DFT results

- Mn4RuIr2Ga [I-4m2, tetragonal]: r2SCAN maximum local magnetic moment 3.64 μB, saturation magnetic polarisation Js 0.00 T, magnitude of the spin polarization at the Fermi level 0.00 %, energetic preference for ferromagnetism over the lowest-lying alternative ordering -216 meV per magnetic atom
- MnFeF6 [P2/c, monoclinic]: r2SCAN+U maximum local magnetic moment 4.03 μB, saturation magnetic polarisation Js 0.00 T, energetic preference for ferromagnetism over the lowest-lying alternative ordering -64 meV per magnetic atom
- RuNb2O7 [P2_1/c, monoclinic]: r2SCAN+rVV10 maximum local magnetic moment 0.96 μB, saturation magnetic polarisation Js 0.00 T, magnitude of the spin polarization at the Fermi level 0.00 %, energetic preference for ferromagnetism over the lowest-lying alternative ordering -76 meV per magnetic atom
- Cu5FeGa6O13 [P-6m2, hexagonal]: r2SCAN+U maximum local magnetic moment 3.54 μB, saturation magnetic polarisation Js 0.00 T, energetic preference for ferromagnetism over the lowest-lying alternative ordering -194 meV per magnetic atom
- Cu3(SeO3)2F2 [C2/m, monoclinic]: r2SCAN+U+rVV10 maximum local magnetic moment 0.74 μB, saturation magnetic polarisation Js 0.00 T, energetic preference for ferromagnetism over the lowest-lying alternative ordering -40 meV per magnetic atom
- Zr2Nb4Fe7 [R-3m]: r2SCAN maximum local magnetic moment 2.61 μB, saturation magnetic polarisation Js 0.82 T, magnitude of the spin polarization at the Fermi level 4 %, energetic preference for ferromagnetism over the lowest-lying alternative ordering 8 meV per magnetic atom
- Co3Ni [Pm-3m, cubic]: r2SCAN maximum local magnetic moment 1.99 μB, saturation magnetic polarisation Js 1.71 T, magnitude of the spin polarization at the Fermi level 67 %, energetic preference for ferromagnetism over the lowest-lying alternative ordering 172 meV per magnetic atom
- Ti3Nb2Sb [C222, orthorhombic]: r2SCAN (remark: the magnetic order is undecided) maximum local magnetic moment 0.73 μB, saturation magnetic polarisation Js 0.00 T, magnitude of the spin polarization at the Fermi level 0.00 %, energetic preference for ferromagnetism over the lowest-lying alternative ordering -3 meV per magnetic atom
- HfCo2Bi [P3, trigonal]: r2SCAN+rVV10 (remark: the magnetic order is undecided) maximum local magnetic moment 1.95 μB, saturation magnetic polarisation Js 0.32 T, magnitude of the spin polarization at the Fermi level 61 %, energetic preference for ferromagnetism over the lowest-lying alternative ordering 0.0 meV per magnetic atom
- BaY2Mg2C3 [R-3m, rhombohedral]: r2SCAN (remark: the magnetic order is undecided) maximum local magnetic moment 0.26 μB, saturation magnetic polarisation Js 0.08 T, magnitude of the spin polarization at the Fermi level 9 %, energetic preference for ferromagnetism over the lowest-lying alternative ordering -3 meV per magnetic atom
- MgMn2Pd3 [Pmmm, orthorhombic]: r2SCAN maximum local magnetic moment 4.14 μB, saturation magnetic polarisation Js 0.00 T, magnitude of the spin polarization at the Fermi level 0.00 %, energetic preference for ferromagnetism over the lowest-lying alternative ordering -103 meV per magnetic atom
- Ba3Mg2In3 [Cmcm, orthorhombic]: r2SCAN (remark: the magnetic order is undecided) maximum local magnetic moment 0.11 μB, saturation magnetic polarisation Js 0.03 T, magnitude of the spin polarization at the Fermi level 2 %
- MgCoS2 [I-42d, tetragonal]: r2SCAN+rVV10 maximum local magnetic moment 2.28 μB, saturation magnetic polarisation Js 0.00 T, energetic preference for ferromagnetism over the lowest-lying alternative ordering -92 meV per magnetic atom
- MgMo2N4 [Pmma]: r2SCAN (remark: the magnetic order is undecided) maximum local magnetic moment 0.15 μB, saturation magnetic polarisation Js 0.12 T, magnitude of the spin polarization at the Fermi level 25 %, energetic preference for ferromagnetism over the lowest-lying alternative ordering 3 meV per magnetic atom
- Ti7Nb2Mn12AlSn2 [P-3m1, trigonal]: r2SCAN (remark: the magnetic order is undecided) maximum local magnetic moment 3.15 μB, saturation magnetic polarisation Js 0.42 T, magnitude of the spin polarization at the Fermi level 21 %
- Cu2Ru2O5 [P4/mmm, tetragonal]: r2SCAN maximum local magnetic moment 1.00 μB, saturation magnetic polarisation Js 0.00 T, magnitude of the spin polarization at the Fermi level 0.00 %, energetic preference for ferromagnetism over the lowest-lying alternative ordering -61 meV per magnetic atom
- Mn4Pt2Si [Pmmm]: r2SCAN maximum local magnetic moment 3.99 μB, saturation magnetic polarisation Js 0.00 T, magnitude of the spin polarization at the Fermi level 0.00 %, energetic preference for ferromagnetism over the lowest-lying alternative ordering -118 meV per magnetic atom
- Co2Ni3 [I4/mmm, tetragonal]: r2SCAN maximum local magnetic moment 2.01 μB, saturation magnetic polarisation Js 1.29 T, magnitude of the spin polarization at the Fermi level 63 %, energetic preference for ferromagnetism over the lowest-lying alternative ordering 33 meV per magnetic atom [experiment: Ni0.6Co0.4 (alloy, fcc, Fm-3m): saturation magnetisation = 1.16 T]
- Na2CoAlO4 [Pc, monoclinic]: r2SCAN maximum local magnetic moment 2.80 μB, saturation magnetic polarisation Js 0.00 T, energetic preference for ferromagnetism over the lowest-lying alternative ordering -4 meV per magnetic atom
- SrRhAl [P3m1]: r2SCAN (remark: the magnetic order is undecided) maximum local magnetic moment 0.12 μB, saturation magnetic polarisation Js 0.00 T, magnitude of the spin polarization at the Fermi level 13 %
- BiNbO5 [P2]: r2SCAN+rVV10 (remark: the magnetic order is undecided) maximum local magnetic moment 0.57 μB, saturation magnetic polarisation Js 0.07 T, energetic preference for ferromagnetism over the lowest-lying alternative ordering -3 meV per magnetic atom
- delta-TiH2 [Fm-3m, cubic]: r2SCAN (remark: the magnetic order is undecided) maximum local magnetic moment 0.14 μB, saturation magnetic polarisation Js 0.12 T, magnitude of the spin polarization at the Fermi level 11 %, energetic preference for ferromagnetism over the lowest-lying alternative ordering 2 meV per magnetic atom
- Cu2Cd(BO3)2 [I-42m, tetragonal]: r2SCAN+U maximum local magnetic moment 0.68 μB, saturation magnetic polarisation Js 0.00 T, energetic preference for ferromagnetism over the lowest-lying alternative ordering -15 meV per magnetic atom
- Fe3Pt [P4/mbm, tetragonal]: r2SCAN maximum local magnetic moment 3.11 μB, saturation magnetic polarisation Js 2.07 T, magnitude of the spin polarization at the Fermi level 59 %, energetic preference for ferromagnetism over the lowest-lying alternative ordering 130 meV per magnetic atom [experiment: Fe3Pt (Cu3Au type, Pm-3m): ordered moment = 2.7 μB (for Fe, 4.2 K, atomically ordered), saturation moment per atom = 2.24 μB (0 K, ordered state)]
- BiPuO4 [R-3m, rhombohedral]: HSE06 maximum local magnetic moment 2.92 μB, saturation magnetic polarisation Js 0.44 T, energetic preference for ferromagnetism over the lowest-lying alternative ordering 3 meV per magnetic atom
- NiScGa2S5 [R3m, rhombohedral]: r2SCAN+rVV10 maximum local magnetic moment 0.87 μB, saturation magnetic polarisation Js 0.00 T, magnitude of the spin polarization at the Fermi level 0.00 %, energetic preference for ferromagnetism over the lowest-lying alternative ordering -11 meV per magnetic atom
- BaSrRuNbO6 [Fddd]: r2SCAN (remark: the magnetic order is undecided) maximum local magnetic moment 0.60 μB, saturation magnetic polarisation Js 0.09 T, magnitude of the spin polarization at the Fermi level 100 %, energetic preference for ferromagnetism over the lowest-lying alternative ordering 1 meV per magnetic atom
- Cu2P2O7 [Cmcm, orthorhombic]: r2SCAN+rVV10 maximum local magnetic moment 0.72 μB, saturation magnetic polarisation Js 0.00 T, energetic preference for ferromagnetism over the lowest-lying alternative ordering -9 meV per magnetic atom
- Ni2In2O5 [P-1]: r2SCAN+U maximum local magnetic moment 1.67 μB, saturation magnetic polarisation Js 0.00 T, energetic preference for ferromagnetism over the lowest-lying alternative ordering -45.9 meV per magnetic atom
- FeI3 [Fd-3m, cubic]: r2SCAN+U+rVV10 maximum local magnetic moment 3.82 μB, saturation magnetic polarisation Js 0.00 T, energetic preference for ferromagnetism over the lowest-lying alternative ordering -110 meV per magnetic atom
- Ir2SiO6 [P2_1, monoclinic]: r2SCAN (remark: the magnetic order is undecided) maximum local magnetic moment 0.34 μB, saturation magnetic polarisation Js 0.06 T, magnitude of the spin polarization at the Fermi level 7 %, energetic preference for ferromagnetism over the lowest-lying alternative ordering 2 meV per magnetic atom
- MoMnC [Fdd2, orthorhombic]: PBEsol maximum local magnetic moment 1.60 μB, saturation magnetic polarisation Js 0.00 T, magnitude of the spin polarization at the Fermi level 0.00 %, energetic preference for ferromagnetism over the lowest-lying alternative ordering -20 meV per magnetic atom